First-principles data

Formula  Symmetry  Functional  Average atomic basin volume of platinum from Bader analysis [Å³]  Average atomic basin volume of silver from Bader analysis [Å³]
Pt-Ag compound Pt5Ag3  C2/m  r²SCAN  16.5  14.8